Within HSE06, a Hf atom occupying a Ti lattice site in Ti2MoCo intermetallic (Fm-3m, cubic) (1 in 16) is found to have a substitution energy of 0.4 eV.
Within HSE06, In3Se2S2(110) (C2/m, monoclinic) (7.4 Å film) is found to have a calculated band gap of 0.0 eV.
Within PBEsol, a neutral N vacancy (next to 2 Mg, 2 Sc and 1 Sn) in MgSc2SnN4 (Pmm2) (32-atom cell) is found to have a calculated widest gap near the Fermi level of 1.474 eV and a calculated gap between filled and empty levels of 0.000 eV.
Within r²SCAN+D3(BJ)-ATM, the (010) face of lithium orthotantalate (Li3TaO4) (C2/m, monoclinic) (6.1 Å film) is found to have a surface energy of 1.4 J/m².
Zr4Ta4Rh intermetallic (I4/mmm, tetragonal) was studied in HSE12s, where its calculated band gap equals 0.0 eV.
Ag substituting for Mo in Ta3W2Mo (Cmmm) (16.7% Ag) was studied in r2SCAN, where its lattice constant a equals 4.560 Å, its lattice constant b equals 13.70 Å, its lattice constant c equals 6.453 Å, its mean distance from the doped site to its 8 nearest neighbours equals 2.844 Å and its change in volume per atom equals 0.411 %.
Within PBEsol, a neutral In-site vacancy (10-fold site) in AgIn3 intermetallic (Pm-3m, cubic) (24-atom cell, In-rich) (remark: doubtful) is found to have a formation energy of 0.2 eV.
Within BEEF-vdW, a Ga atom occupying a Si lattice site in Hg2SiTe4 (I-4, tetragonal) (1 in 5) (remark: doubtful: it includes the strain energy of another functional's geometry) is found to have a substitution energy of -0.2 eV.